Simulation summary

reaction Zr(cyclo[CCHCHCHCH])Cl3* → ZrCl3* + cyclo[CCHCHCHCH]* on Si-terminated ZrSi2(021) (axes c < a < b); RPBE//rev-vdW-DF2 (remark: this method puts whole depositions too far uphill); reaction energy (each species adsorbed separately) 0.01 eV
a-In2O3, reaction In-O + H2 → In-H + H-O of one molecule with one In-O bond, reaction at one typical 2.11 Å bond, where the attacked In has 5 O ligands and the departing O binds 4 In at 99°, 117° and 126° to that bond; rev-vdW-DF2 on r²SCAN+rVV10 geometries (remark: the same calculation in r2SCAN+rVV10 missed its lab check on reaction energies; a learned potential made the glass; other bonds change too; the search is unsure in glasses with a metal; reducing the cations instead may be far more favourable); reaction energy (from the free gas and the empty glass, negative if favourable) 1.43 eV
a-SrTiO3, reaction Sr-O + HF → Sr-F + H-O of one molecule with one Sr-O bond, for cleavage of one typical Sr–O bond of length 2.66 Å, Sr center bound to 6 O, departing O bound to 1 Ti and 3 Sr, angles at O of 96°, 98° and 107° to the bond; PBE0-D3(BJ) on r²SCAN+rVV10 geometries (remark: the same calculation in r2SCAN+rVV10 missed its lab check on reaction energies; a learned potential made the glass; other bonds change too; the search is unsure in glasses with a metal; the molecule falls apart with no barrier); reaction energy (from the free gas and the empty glass, negative if favourable) -0.90 eV
the reaction SiH3SiH2* → SiH3* + SiH2* on Si/Ti-terminated Ti5Si3(0001); RPBE//rev-vdW-DF2 (remark: not checked against measurements; the program warned about an electronic state); reaction energy (each species adsorbed separately) -0.76 eV
reaction Rh(acac)(cod)* + H* → Rh(cod)* + Hacac* on Rh(211), Hacac: acetylacetone (enol), acac: acetylacetonate, cod: 1,5-cyclooctadiene; optB88-vdW//rev-vdW-DF2 (remark: this method puts whole depositions too far uphill); reaction energy (each species adsorbed separately) -0.52 eV
MoO2* dissociation to MoO* + O* on C/Mo(110) with 7.1 C atoms/nm², surface cell area 1.12 nm²; r²SCAN+rVV10//rev-vdW-DF2 (remark: this method puts whole depositions too far uphill; the surface itself rearranges; the layer rearranges into a higher form than its reference, and a lower one may exist; the layer rearranges into a lower form than its reference; the layer has a lower arrangement that the search missed; the search may have missed a lower arrangement of the layer; may include a further rebuilding of the surface); reaction energy (each species adsorbed separately) -0.81 eV
Ni(tmeda)Cl2* + B* → Ni(tmeda)Cl* + BCl* on Ni(111), tmeda: tetramethylethylenediamine; optB88-vdW//rev-vdW-DF2 (remark: this method puts whole depositions too far uphill); reaction energy (each species adsorbed separately) -1.58 eV
clean GaSb(110), etch step (*Cl)(*SbCl)GaCl2 → the surface without it + GaCl3(g) (GaCl3 leaving; once the site has reacted with 3 Cl2), 1.58 nm² surface cell; rev-vdW-DF2//r²SCAN+rVV10 (remark: not checked against measurements; other bonds change too); reaction energy (to the separated products) 0.29 eV; desorption energy of the gaseous product 1.40 eV
a-Ga2O3, reaction Ga-O + H2 → Ga-H + H-O of one molecule with one Ga-O bond, typical-bond average, N = 3; PBE0-D3(BJ) on r²SCAN+rVV10 geometries (remark: the same calculation in r2SCAN+rVV10 missed its lab check on reaction energies; a learned potential made the glass; the search is unsure in glasses with a metal; reducing the cations instead may be far more favourable; at some sites the attacked bond doesn't fully break); reaction energy (from the free gas and the empty glass, negative if favourable) 1.01 eV
silanol-terminated SiO2(101) in the α-cristobalite structure, αOH = 4.9 OH/nm² (single silanols only), reaction O-V(NEtMe)3* → O-VH(NEtMe)2* + MeN=CHMe (β-hydride elimination; following O-H* + V(NEtMe)4 → O-V(NEtMe)3* + HNEtMe; the grafted V is bonded to one O of the surface), 1.63 nm² surface cell; RPBE//r²SCAN+rVV10 (remark: not checked against measurements); reaction energy (to the separated products) 1.23 eV; reaction energy (to the adsorbed products, before desorption) 1.09 eV; desorption energy of the gaseous product 0.14 eV
B- and P-doped silica glass with B:P:Si = 3:2:14 (simulated as Si28B6P4O75), reaction P-O + HCl → P-Cl + H-O of one molecule with one P-O bond, at one 1.57 Å bond chosen for a low-energy saddle point, where the P under attack has 4 O neighbours and the leaving O has 1 P and 1 Si, its other bond lying at 151° to this one; r²SCAN+rVV10 (remark: this method missed its lab check on reaction energies; the glass is a bond-switching model); reaction energy (from the free gas and the empty glass, negative if favourable) -0.19 eV
amorphous TeO2, reaction Te-O + H2O → Te-OH + H-O of one molecule with one Te-O bond, lowest found in a search over such bonds; rev-vdW-DF2 on r²SCAN+rVV10 geometries (remark: the same calculation in r2SCAN+rVV10 missed its lab check on reaction energies; a learned potential made the glass; the attacked bond doesn't fully break); reaction energy (from the free gas and the empty glass, negative if favourable) -0.47 eV
otherwise clean InN(10-10), reaction SiH3* + H* → SiH2* + H2(g) (elimination from an adsorbed fragment; the group's H leaves with the other site's H) at two bonded surface atoms (In-H and N-SiH3), 1.61 nm² cell; rev-vdW-DF2//r²SCAN+rVV10 (remark: not checked against measurements); reaction energy (to the separated products) 1.87 eV; reaction energy (to the adsorbed products, before desorption) 1.74 eV; desorption energy of the gaseous product 0.13 eV
CHC* dissociation to C2* + H* on F/Ru(0001) with 11.8 F atoms/nm², surface cell area 1.02 nm²; RPBE//rev-vdW-DF2 (remark: not checked against measurements; the layer rearranges into a higher form than its reference, and a lower one may exist); reaction energy (each species adsorbed separately) 1.39 eV
amorphous H12Si108 (a-Si:H, 10 at.% H), reaction Si-H + H2S → Si-SH + H2 of one molecule with one Si-H bond, at one typical 1.49 Å bond, attacked Si bonded to 1 H and 3 Si, leaving H bonded to 1 Si; rev-vdW-DF2 on r²SCAN+rVV10 geometries (remark: the same calculation in r2SCAN+rVV10 missed its lab check on reaction energies; a learned potential made the glass; some cells of the glass have a lower form); reaction energy (from the free gas and the empty glass, with the by-product removed to the gas, negative if favourable) 0.23 eV
amorphous SiO2 with one OH group to six Si (modelled as Si36O75H6), reaction Si-OH + HBr → Si-Br + H2O of one molecule with one Si-OH bond, mean over 3 typical bonds; r²SCAN+rVV10 (remark: this method missed its lab check on reaction energies; the glass is a bond-switching model; at some sites it includes a lasting rearrangement of the glass); reaction energy (from the free gas and the empty glass, with the by-product removed to the gas, negative if favourable) 0.53 eV